When the Si–N scission reaction between F⁻ and a water-solvated silicon nitride cluster (Si(NH2)3-NH2) (4 further explicit waters, etchant at 1 mol/L, associative path) is calculated with r2SCAN-D4/SMD//B3LYP-D4 (remark: this method missed its lab check), the Gibbs energy of the third transition state relative to the separated reactants (Si-N breaks, 25 °C) is 38.7 kJ/mol and the Gibbs energy of the product complex relative to the separated reactants (25 °C) is -30.2 kJ/mol.
When rock-salt SrO with 2 Be for Sr in 16 formula units (one quasi-random cell, stress-free, space group P-1) is calculated with DD-PBE0 on r2SCAN+rVV10 geometries (remark: not checked against measurements), the calculated band gap is 6.02 eV.